Computed values

At the DD-RSH-CAM level, AlBO3 (aluminum orthoborate) (C2/c, #15) shows a calculated E_g^dir − E_g (DD-RSH-CAM) of 0.23 eV. At the DD-RSH-CAM with spin-orbit coupling level, anti-K2NiF4-type Bi2Ca4O shows a calculated E_g^dir − E_g (DD-RSH-CAM) of 0.33 eV. At the DD-RSH-CAM with spin-orbit coupling level, ScSbSe3 (R3m, #160) shows a calculated E_g^dir − E_g (DD-RSH-CAM) of 0.00 eV. According to DD-RSH-CAM with spin-orbit coupling, InAg3F6 (P4_2/mcm, #132) has a calculated E_g^dir − E_g (DD-RSH-CAM) of 0.00 eV. At the DD-RSH-CAM with spin-orbit coupling level, Sn5Al3Ir8Ta8Li3 (Pmm2, #25) shows a calculated E_g^dir − E_g (DD-RSH-CAM) of 0.47 eV. According to DD-RSH-CAM with spin-orbit coupling, Al2InP3 (Cc, #9) has a calculated E_g^dir − E_g (DD-RSH-CAM) of 0.21 eV. At the DD-RSH-CAM with spin-orbit coupling level, AgBa2Li2AsTe2 (P6_3/mmc, #194) shows a calculated E_g^dir − E_g (DD-RSH-CAM) of 0.05 eV. At the DD-RSH-CAM with spin-orbit coupling level, Ca3GeO5 (P4/ncc, #130) shows a calculated E_g^dir − E_g (DD-RSH-CAM) of 0.00 eV. At the DD-RSH-CAM with spin-orbit coupling level, CuMgBeAlS4 (Pc) shows a calculated E_g^dir − E_g (DD-RSH-CAM) of 0.00 eV. According to DD-RSH-CAM, BN (boron nitride) (P6_3/mmc, #194) has a calculated E_g^dir − E_g (DD-RSH-CAM) of 0.75 eV. According to DD-RSH-CAM, Ca6Dy4As6S3 (C2/m) (remark: 4f levels left out) has a calculated E_g^dir − E_g (DD-RSH-CAM) of 0.10 eV. At the DD-RSH-CAM with spin-orbit coupling level, Sc4Se3SCl4 (P2/c) shows a calculated E_g^dir − E_g (DD-RSH-CAM) of 0.07 eV.